Calculated properties

When Al1 Mo1 Ni1 (space group Imma, no. 74) is calculated with DFT (PBEsol), the lowest optical phonon at the zone centre (negative if imaginary) is 98.22 cm⁻¹, the electron-phonon coupling constant λ is 0.343 and the electrons' mean free path at 300 K is 5.088 nm.

We ran DFT (r2SCAN) on Hf2 Rh1 Ru1 (space group Fm-3m, no. 225) and found that its energy of formation is -0.85 eV/atom.

When Au1 Ba2 P1 (space group R-3m, no. 166) is calculated with DFT (PBEsol), the mean electron mass is 0.25 m_e.

We ran DFT (PBEsol) on Be1 Cd4 S2 Te3 (space group R3m, no. 160) and found that its elastic constant C44 is 13.61 GPa, its Poisson's ratio (Hill average) is 0.349, its longitudinal speed of sound in a polycrystal is 3.649 km/s, its transverse speed of sound in a polycrystal is 1.759 km/s and its elastic Debye temperature is 194.5 K.

We ran N12-SX on ZrPbTe (space group P4/nmm) and found that its calculated band gap is 0.00 eV.

When Cd4 Hg2 Se1 Te5 (space group P3m1, no. 156) is calculated with PET-OMat-S (machine-learned potential), the elastic constant C44 is 11.87 GPa, the Poisson's ratio (Hill average) is 0.326, the longitudinal speed of sound in a polycrystal is 2.940 km/s, the transverse speed of sound in a polycrystal is 1.494 km/s and the elastic Debye temperature is 151.7 K.

We ran DFT-LDA on Bi1 O3 Y1 (space group R-3, no. 148) (remark: without LO-TO splitting) and found that its top optical phonon is 548 cm-1.

When La2BiO2 (space group I4/mmm) (+3.38% shear strain between [001] and [100]) is calculated with DFT-LDA, the calculated band gap is 0.00 eV.

We ran optB88-vdW on L12 Pt3Sn (space group Pm-3m) (remark: without LO-TO splitting) and found that its top optical phonon is 162 cm-1.

When Cd2 Mg4 S5 Se1 (space group R3m, no. 160) is calculated with PET-OMAD-S (machine-learned potential), the elastic constant C44 is 14.00 GPa, the Poisson's ratio (Hill average) is 0.369, the longitudinal speed of sound in a polycrystal is 4.833 km/s, the transverse speed of sound in a polycrystal is 2.201 km/s and the elastic Debye temperature is 256.7 K.

When ordered GeS0.5Te1.5 (space group Cm, no. 8) (+1.6% (001) biaxial strain) is calculated with rVV10 (remark: doubtful: it relaxed to a cell whose proportions differ from the given one's by over 8%), the lowest optical phonon at the zone centre (negative if imaginary) is 44.84 cm⁻¹.

We ran DFT (PBEsol) on MgZnGeO4 (space group Imma) (remark: doubtful) and found that its hole mass (harmonic mean over directions) is 1.351 m_e.

We ran BEEF-vdW on laitakarite (Bi4Se2S) (P = 3 GPa) and found that its density of states within about 0.2 eV of the Fermi level is 0.122 states/eV per atom.

When N2 Pd1 Y2 (space group I4/mmm, no. 139) is calculated with HISS+SOC (remark: doubtful), the calculated smallest direct gap is 0.610 eV.

When Y3Al4Ge2 (space group P-62m) is calculated with hybrid DFT (HSE06), the calculated band gap is 0.00 eV.

We ran hybrid DFT (HSE06) on ordered YSb0.25As0.75 (space group Pm-3m, no. 221) and found that its calculated band gap is 0.00 eV.

We ran DFT (r2SCAN) on Be4 C1 N8 Si3 (space group C2, no. 5) (-3.6% [001] uniaxial strain, lateral dimensions fixed) and found that its lowest optical phonon at the zone centre (negative if imaginary) is 194.3 cm⁻¹, its mean electronic relative permittivity is 4.272 and its long-wavelength refractive index (mean over directions) is 2.067.

When N3 Nb2 Ta1 (space group P63mc, no. 186) is calculated with SCAN, the density of states within about 0.4 eV of the Fermi level is 0.288 states/eV per atom.

When Gd3Cu2AgO6 (space group C2/m) is calculated with DFT (r2SCAN), the bulk modulus is 119 GPa.

When tetragonal BaO2 (space group I4/mmm) is calculated with HSE06+BSE, the binding energy of the lowest direct exciton is 0.747 eV and the refractive index at 589 nm with excitons is 1.922. Experimentally, it has a refractive index of 1.775 (at 589 nm, middle principal value).

We ran r2SCAN+SOC on Al1 Ca1 Ga2 Zn1 (space group I-4m2, no. 119) (-1.5% (001) biaxial strain) and found that its density of states within about 0.2 eV of the Fermi level is 0.176 states/eV per atom, its energy relative to the unstrained cell is 4.153 meV/atom and its mean in-plane stress, positive in tension is -2.376 GPa.

When As3 B2 Ga1 (space group P3m1, no. 156) is calculated with DFT (PBEsol) (remark: doubtful), the lattice thermal conductivity along the c axis at 300 K is 31.47 W/(m K).

We ran DFT (r2SCAN) on ordered Mg0.5Cd0.5O (space group I-42d, no. 122) and found that its elastic constant C13 is 107.8 GPa, its elastic constant C33 is 126.7 GPa, its elastic constant C44 is 54.98 GPa, its Poisson's ratio (Hill average) is 0.375, its longitudinal speed of sound in a polycrystal is 5.646 km/s and its transverse speed of sound in a polycrystal is 2.524 km/s.

We ran optB88-vdW on BaSrAsI (space group R3m) and found that its calculated band gap is 1.66 eV.